First-principles data

## Hf$_{0.5}$Zr$_{0.5}$O$_{2}$:Gd,F (Pbcn, Gd cation fraction 3.12%, F anion fraction 1.56%), no applied stress, one SQS realization with cell contents Zr$_{16}$Hf$_{15}$GdO$_{63}$F
r²SCAN+rVV10 results
remark: not checked against measurements
energy relative to the polar o-phase (Pca2_1): 92.0 meV per formula unit

## P42/nmc Y:ZrO$_{2}$ (6.25% Y on the cation sublattice, 1.56% compensating V_O on the O sublattice, dopants filling adjacent (010) cation planes in sequence, indexed in the polar-phase cell), fully relaxed Zr$_{30}$Y$_{2}$O$_{63}$ supercell
GGA-PBEsol results
remark: the same calculation in r2SCAN+rVV10 missed its lab check
energy relative to the polar o-phase (Pca2_1): 3.3 meV per formula unit

## orthorhombic antipolar Hf$_{0.5}$Zr$_{0.5}$O$_{2}$ (space group No. 61, Pbca) containing tin on 6.25% of its cation sites, no applied stress, one SQS realization with cell contents Hf$_{15}$Zr$_{15}$Sn$_{2}$O$_{64}$
LDA results
remark: not checked against measurements
energy relative to the polar o-phase (Pca2_1): -15.0 meV per formula unit

## monoclinic (P21/c) ZrO$_{2}$ where Gd occupies 6.25% of the cation sites and F occupies 3.12% of the anion sites, no applied stress, one SQS realization with cell contents Zr$_{30}$Gd$_{2}$O$_{62}$F$_{2}$
r²SCAN results
remark: not checked against measurements
energy relative to the polar o-phase (Pca2_1): -39.0 meV per formula unit

## antipolar orthorhombic (Pbca) HfO2 with La on 3.12% of the cation sites and Ta on 3.12% of the cation sites, stress-free, one quasi-random Hf30LaTaO64 cell
GGA-PBEsol results
remark: not checked against measurements
energy relative to the polar o-phase (Pca2_1): -16.9 meV per formula unit

## orthorhombic antipolar HfO$_{2}$ (space group No. 61, Pbca) containing zirconium on 50% of its cation sites, no applied stress, one SQS realization with cell contents Hf$_{16}$Zr$_{16}$O$_{64}$
LDA results
remark: not checked against measurements
energy relative to the polar o-phase (Pca2_1): -15.9 meV per formula unit

## Ba-doped tetragonal (P42/nmc) ZrO$_{2}$ with Ba on 6.25% of cation sites and compensating vacancies on 3.12% of O sites, no applied stress, one SQS realization with cell contents Zr$_{30}$Ba$_{2}$O$_{62}$
HSE06 on r²SCAN+rVV10 geometries results
remark: the same calculation in r2SCAN+rVV10 missed its lab check; the tetragonal cell is distorted, and is tetragonal only on average
energy relative to the polar o-phase (Pca2_1): -12.2 meV per formula unit

## tetragonal (P42/nmc) HfO$_{2}$:Y,F with Y at a cation-site fraction of 3.12% and F at an anion-site fraction of 1.56%, no applied stress, one SQS realization with cell contents Hf$_{31}$YO$_{63}$F
HSE06 on r²SCAN+rVV10 geometries results
remark: the same calculation in r2SCAN+rVV10 missed its lab check
energy relative to the polar o-phase (Pca2_1): 75.0 meV per formula unit

## Sc-doped tetragonal (P42/nmc) Hf$_{0.5}$Zr$_{0.5}$O$_{2}$ with Sc on 12.5% of cation sites and compensating vacancies on 3.12% of O sites, no applied stress, one SQS realization with cell contents Hf$_{14}$Zr$_{14}$Sc$_{4}$O$_{62}$
LDA results
remark: the same calculation in r2SCAN+rVV10 missed its lab check
energy relative to the polar o-phase (Pca2_1): -9.8 meV per formula unit

## B-doped tetragonal (P42/nmc) Hf$_{0.5}$Zr$_{0.5}$O$_{2}$ with B on 6.25% of cation sites and compensating vacancies on 1.56% of O sites, no applied stress, one SQS realization with cell contents Hf$_{15}$Zr$_{15}$B$_{2}$O$_{63}$
HSE06 on r²SCAN+rVV10 geometries results
remark: the same calculation in r2SCAN+rVV10 missed its lab check; the tetragonal cell is distorted, and is tetragonal only on average
energy relative to the polar o-phase (Pca2_1): -8.7 meV per formula unit

## HfO$_{2}$ (Pbcn, No. 60) with Si substituting on 3.12% of the cation sites plus uncompensated vacancies on 1.56% of the O sublattice, no applied stress, one SQS realization with cell contents Hf$_{31}$SiO$_{63}$
r²SCAN results
remark: not checked against measurements
energy relative to the polar o-phase (Pca2_1): 30.9 meV per formula unit

## tetragonal (P42/nmc) Hf0.5Zr0.5O2 with La on 6.25% of the cation sites and F on 3.12% of the anion sites, stress-free, one quasi-random Hf15Zr15La2O62F2 cell
r²SCAN+rVV10 results
remark: this method missed its lab check
energy relative to the polar o-phase (Pca2_1): 41.5 meV per formula unit

## antipolar o-HfO$_{2}$ (Pbca) with 12.5% La cation substitution compensated by 3.12% vacancies on the O sublattice, no applied stress, one SQS realization with cell contents Hf$_{28}$La$_{4}$O$_{62}$
LDA results
remark: not checked against measurements
energy relative to the polar o-phase (Pca2_1): -3.1 meV per formula unit

## Ga/Ta co-doped tetragonal Hf$_{0.5}$Zr$_{0.5}$O$_{2}$ (P42/nmc) with 6.25% Ga and 6.25% Ta on the cation sites, no applied stress, one SQS realization with cell contents Hf$_{14}$Zr$_{14}$Ga$_{2}$Ta$_{2}$O$_{64}$
r²SCAN+rVV10 results
remark: this method missed its lab check
energy relative to the polar o-phase (Pca2_1): 20.9 meV per formula unit

## antipolar orthorhombic (Pbca) ZrO2 with La on 6.25% of the cation sites, Ge on 3.12% of the cation sites and compensating vacancies on 1.56% of the O sites, stress-free, one quasi-random Zr29La2GeO63 cell
LDA results
remark: not checked against measurements
energy relative to the polar o-phase (Pca2_1): -9.7 meV per formula unit

## tetragonal (P42/nmc) Hf0.5Zr0.5O2 with Y on 12.5% of the cation sites, Ce on 6.25% of the cation sites and compensating vacancies on 3.12% of the O sites, stress-free, one quasi-random Hf13Zr13Y4Ce2O62 cell
HSE06 on r²SCAN+rVV10 geometries results
remark: the same calculation in r2SCAN+rVV10 missed its lab check; the polar phase is strongly distorted; a more distorted form of the stress-free polar phase is lower; the tetragonal cell is distorted, and is tetragonal only on average; nearer to cubic than to tetragonal
energy relative to the polar o-phase (Pca2_1): -31.4 meV per formula unit

## Sm-doped tetragonal (P42/nmc) ZrO$_{2}$ with Sm on 6.25% of cation sites and compensating vacancies on 1.56% of O sites, no applied stress, one SQS realization with cell contents Zr$_{30}$Sm$_{2}$O$_{63}$
r²SCAN+rVV10 results
remark: this method missed its lab check
energy relative to the polar o-phase (Pca2_1): -2.0 meV per formula unit

## monoclinic (P21/c) ZrO2 with La on 6.25% of the cation sites, Ce on 3.12% of the cation sites and compensating vacancies on 1.56% of the O sites, stress-free, one quasi-random Zr29La2CeO63 cell
HSE06 on r²SCAN+rVV10 geometries results
remark: not checked against measurements
energy relative to the polar o-phase (Pca2_1): -28.9 meV per formula unit

## HfO$_{2}$:Si (space group P42/nmc, 12.5 at.% Si on a cation basis, dopants successively filling neighboring cation planes ⊥ the polar phase's a axis), fully relaxed Hf$_{28}$Si$_{4}$O$_{64}$ supercell
GGA-PBEsol results
remark: the same calculation in r2SCAN+rVV10 missed its lab check; the tetragonal cell is distorted, and is tetragonal only on average
energy relative to the polar o-phase (Pca2_1): -15.4 meV per formula unit

## tetragonal (P42/nmc) Hf0.5Zr0.5O2 with La on 12.5% of the cation sites, Ti on 6.25% of the cation sites and compensating vacancies on 3.12% of the O sites, stress-free, one quasi-random Hf13Zr13La4Ti2O62 cell
r²SCAN results
remark: the same calculation in r2SCAN+rVV10 missed its lab check; the tetragonal cell is distorted, and is tetragonal only on average
energy relative to the polar o-phase (Pca2_1): -25.6 meV per formula unit

## antipolar o-ZrO$_{2}$ (Pbca) with 3.12% Ca cation substitution compensated by 1.56% vacancies on the O sublattice, no applied stress, one SQS realization with cell contents Zr$_{31}$CaO$_{63}$
HSE06 on r²SCAN+rVV10 geometries results
remark: not checked against measurements
energy relative to the polar o-phase (Pca2_1): -6.3 meV per formula unit

## antipolar Pbca phase of ZrO$_{2}$ with 3.12% of the cations replaced by Al, another 3.12% by Y and 1.56% of the O atoms removed for charge compensation, no applied stress, one SQS realization with cell contents Zr$_{30}$AlYO$_{63}$
r²SCAN results
remark: not checked against measurements
energy relative to the polar o-phase (Pca2_1): -6.3 meV per formula unit

## (Ca, W) co-doped monoclinic Hf$_{0.5}$Zr$_{0.5}$O$_{2}$ (P21/c) with 6.25% Ca and 6.25% W on the cation sites, no applied stress, one SQS realization with cell contents Hf$_{14}$Zr$_{14}$Ca$_{2}$W$_{2}$O$_{64}$
r²SCAN+rVV10 results
remark: not checked against measurements
energy relative to the polar o-phase (Pca2_1): -27.4 meV per formula unit

## tetragonal (P42/nmc) HfO2 with Sn on 12.5% of the cation sites, stress-free, one quasi-random Hf28Sn4O64 cell
LDA results
remark: the same calculation in r2SCAN+rVV10 missed its lab check; the tetragonal cell is distorted, and is tetragonal only on average
energy relative to the polar o-phase (Pca2_1): 57.3 meV per formula unit